DFT results

the reaction CH3CCHCCH* → CH2CCHCCH* + H* on Mo(321) by r²SCAN+rVV10//rev-vdW-DF2 (remark: the same calculation in rev-vdW-DF2 missed its lab check) => activation barrier from the adsorbed reactant 0.44 eV
HCOOH* fragmentation step giving HCO* + OH* on an Rh(211) slab by optB88-vdW//rev-vdW-DF2 (remark: the same calculation in rev-vdW-DF2 missed its lab check) => activation barrier from the adsorbed reactant 0.64 eV, energy of the transition state relative to the gas-phase reactant -0.39 eV
the reaction Rh(CH2CHCH2)(CO)2* → Rh(CH2CHCH)(CO)2* + H* on Si-terminated MnP-type RhSi(011) (axes b < a < c) by optB88-vdW//rev-vdW-DF2 (remark: the same calculation in rev-vdW-DF2 missed its lab check; a lower path, on which other bonds change too, may exist) => activation barrier from the adsorbed reactant 1.40 eV, energy of the transition state relative to the gas-phase reactant -1.33 eV
bond scission of adsorbed CHCH2CHC that gives CCH2CHC* and H* on iridium (211) by r²SCAN+rVV10//rev-vdW-DF2 (remark: the same calculation in rev-vdW-DF2 missed its lab check) => activation barrier from the adsorbed reactant 0.16 eV
SiHCl3(ads) → SiCl3(ads) + H(ads) on Si-terminated NiSi2(111) by RPBE//rev-vdW-DF2 (remark: the reactant is unbound in this method, so this means little) => activation barrier from the adsorbed reactant 0.66 eV
reaction Ru(dmbd)(CO)3* → Ru(dmbd)(CO)2* + CO* on Ru(0001) precovered with 7.5 H per nm², 1.59 nm² cell, dmbd: 2,3-dimethylbutadiene by RPBE//rev-vdW-DF2 (remark: a ligand is bound by another atom than usual) => activation barrier from the adsorbed reactant 0.02 eV
reaction Ti(N(CH3)2)2(C2H5)Cl* → Ti(N(CH3)2)2(C2H4)Cl* + H* on Al-terminated Al3Ti(110) by rev-vdW-DF2 (remark: this method missed its lab check; further bonds break past the saddle) => activation barrier from the adsorbed reactant 0.53 eV
CHCHCH* fragmentation step giving C2H2* + CH* on a NiSi(111) slab with an Ni/Si mixed termination by optB88-vdW//rev-vdW-DF2 (remark: the same calculation in rev-vdW-DF2 missed its lab check; a much lower path may exist) => activation barrier from the adsorbed reactant 1.67 eV
reaction C2H6* → 2 CH3* on Si-terminated hexagonal MoSi2(10-11) by rev-vdW-DF2 (remark: this method missed its lab check; only an estimate, as no saddle converged) => activation barrier from the adsorbed reactant 2.39 eV, energy of the transition state relative to the gas-phase reactant 2.14 eV
loss of one H atom from adsorbed CH3NH2 to the Al/Ni-terminated NiAl(110) surface, leaving CH3NH* and H* by RPBE//rev-vdW-DF2 => activation barrier from the adsorbed reactant 1.22 eV, energy of the transition state relative to the gas-phase reactant 0.70 eV
reaction Sc(cyclo[CCHCHCHCH])(Cp)* → Sc(Cp)* + cyclo[CCHCHCHCH]* on Al/Sc-terminated Al3Sc(111) by optB88-vdW//rev-vdW-DF2 (remark: the same calculation in rev-vdW-DF2 missed its lab check; DFT didn't follow the whole path) => activation barrier from the adsorbed reactant 1.04 eV
the reaction Nb(CH3)Cl2* → Nb(CH3)Cl* + Cl* on Si-terminated NbSi2(10-12) by RPBE//rev-vdW-DF2 (remark: the surface itself rearranges) => activation barrier from the adsorbed reactant 0.46 eV
the reaction CF2O* → CFO* + F* on Cu(111) by optB88-vdW//rev-vdW-DF2 (remark: the same calculation in rev-vdW-DF2 missed its lab check) => activation barrier from the adsorbed reactant 0.46 eV, energy of the transition state relative to the gas-phase reactant 0.23 eV
Ta(NH3)Cl* → Ta(HCl)(NH2)* on the N-terminated ε-TaN(10-11) surface by RPBE//rev-vdW-DF2 (remark: only an estimate, as no saddle converged) => activation barrier from the adsorbed reactant 1.72 eV
bond scission of adsorbed CH3CH2CH2 that gives CH3CHCH2* and H* on nickel (111) by rev-vdW-DF2 (remark: this method missed its lab check) => activation barrier from the adsorbed reactant 0.16 eV